Calculated properties

clean TiN (100) facet, full inhibitor layer of pyridine (bound by pyridine → C5H4N* + ½ H2), 1.78 nm² supercell, coverage of 4.5 molecules/nm² / RPBE//r2SCAN+rVV10 (remark: r2SCAN+rVV10 missed its lab check on layers' densities and losses; its electronic state is in doubt) / mean reaction energy per molecule 0.60 eV / reaction energy of putting back the most weakly held molecule 1.82 eV
NO on the bare (110) surface of rutile TiO2, molecular adsorption, coverage 0.87 nm⁻² / r2SCAN+rVV10 / deformation energy of the surface 0.04 eV / deformation energy of the adsorbate 0.01 eV / interaction energy of the deformed adsorbate and surface -0.60 eV / nonlocal dispersion term of the adsorption energy -0.15 eV / zero-point energy change on adsorption 0.04 eV / highest harmonic wavenumber of the adsorbate 1976 cm-1